Simulation summary

We ran DFT-PBEsol on Sr2Ge2Bi [Cmmm] and found that its superconducting coherence length in the clean limit is 333 nm, its λep⟨(ħω)²⟩ is 81 meV², its superconducting gap variation over the Fermi surface is 64 %, its clean-limit London penetration depth is 70 nm and its logarithmically averaged phonon energy ħω_log is 8.8 meV.

We ran DFT-PBEsol on Hf3Te2 [I4/mmm] and found that its superconducting coherence length in the clean limit is 3924 nm, its λep⟨(ħω)²⟩ is 43 meV², its clean-limit London penetration depth is 77 nm and its logarithmically averaged phonon energy ħω_log is 8.4 meV.

When dyscrasite (Ag3Sb) [Pmm2] is calculated with DFT-PBEsol, the superconducting coherence length in the clean limit is 853 nm, the λep⟨(ħω)²⟩ is 46 meV², the superconducting gap variation over the Fermi surface is 65 %, the clean-limit London penetration depth is 39 nm and the logarithmically averaged phonon energy ħω_log is 6.0 meV.

When LuPdZn [P-62m] is calculated with DFT-PBEsol, the superconducting coherence length in the clean limit is 208 nm, the λep⟨(ħω)²⟩ is 85 meV², the superconducting gap variation over the Fermi surface is 32 %, the clean-limit London penetration depth is 63 nm and the logarithmically averaged phonon energy ħω_log is 9.5 meV.

We ran DFT-PBEsol on BiPtS [P213] and found that its superconducting coherence length in the clean limit is 196 nm, its λep⟨(ħω)²⟩ is 195 meV², its superconducting gap variation over the Fermi surface is 43 %, its clean-limit London penetration depth is 81 nm and its logarithmically averaged phonon energy ħω_log is 12.5 meV.

When Sc2TaMoC4 [P63/mmc] is calculated with DFT-PBEsol, the superconducting coherence length in the clean limit is 24 nm, the λep⟨(ħω)²⟩ is 1516 meV², the superconducting gap variation over the Fermi surface is 107 %, the clean-limit London penetration depth is 78 nm and the logarithmically averaged phonon energy ħω_log is 31.8 meV.

When ThMg2 [Fd-3m] is calculated with DFT-PBEsol, the superconducting coherence length in the clean limit is 260 nm, the λep⟨(ħω)²⟩ is 73 meV², the superconducting gap variation over the Fermi surface is 51 %, the clean-limit London penetration depth is 67 nm and the logarithmically averaged phonon energy ħω_log is 7.0 meV.

We ran DFT-PBEsol on Ti2Re [P-3m1] and found that its superconducting coherence length in the clean limit is 791 nm, its λep⟨(ħω)²⟩ is 244 meV², its clean-limit London penetration depth is 51 nm and its logarithmically averaged phonon energy ħω_log is 20.7 meV.

We ran DFT-PBEsol on ZrTiTe4 [P2/m] and found that its superconducting coherence length in the clean limit is 3856 nm, its λep⟨(ħω)²⟩ is 97 meV², its clean-limit London penetration depth is 72 nm and its logarithmically averaged phonon energy ħω_log is 13.3 meV.

When LaTh2 [P-3m1] is calculated with DFT-PBEsol, the superconducting coherence length in the clean limit is 53 nm, the λep⟨(ħω)²⟩ is 71 meV², the superconducting gap variation over the Fermi surface is 66 %, the clean-limit London penetration depth is 55 nm and the logarithmically averaged phonon energy ħω_log is 7.7 meV.

When L21 Au2ZrIn is calculated with DFT-PBEsol, the superconducting coherence length in the clean limit is 1358 nm, the λep⟨(ħω)²⟩ is 49 meV², the clean-limit London penetration depth is 46 nm and the logarithmically averaged phonon energy ħω_log is 7.1 meV.

We ran DFT-PBEsol on Nb3ReCo2 [Fmm2] and found that its superconducting coherence length in the clean limit is 32 nm, its λep⟨(ħω)²⟩ is 305 meV², its superconducting gap variation over the Fermi surface is 29 %, its clean-limit London penetration depth is 74 nm, its logarithmically averaged phonon energy ħω_log is 17.1 meV and its depairing critical current density in the clean limit is 58 MA/cm².

We ran DFT-PBEsol on LaCuSnH [P-3m1] and found that its superconducting coherence length in the clean limit is 4836 nm, its λep⟨(ħω)²⟩ is 585 meV², its clean-limit London penetration depth is 65 nm and its logarithmically averaged phonon energy ħω_log is 15.7 meV.

We ran DFT-PBEsol on La2Cu [Pnma] and found that its superconducting coherence length in the clean limit is 45 nm, its λep⟨(ħω)²⟩ is 65 meV², its superconducting gap variation over the Fermi surface is 17 %, its clean-limit London penetration depth is 101 nm and its logarithmically averaged phonon energy ħω_log is 6.7 meV.

When C14 MgIr2 is calculated with DFT-PBEsol, the superconducting coherence length in the clean limit is 205 nm, the λep⟨(ħω)²⟩ is 121 meV², the superconducting gap variation over the Fermi surface is 62 %, the clean-limit London penetration depth is 56 nm and the logarithmically averaged phonon energy ħω_log is 11.9 meV.

When FeB-type YNi is calculated with DFT-PBEsol, the superconducting coherence length in the clean limit is 875 nm, the λep⟨(ħω)²⟩ is 90 meV², the clean-limit London penetration depth is 66 nm and the logarithmically averaged phonon energy ħω_log is 11.2 meV.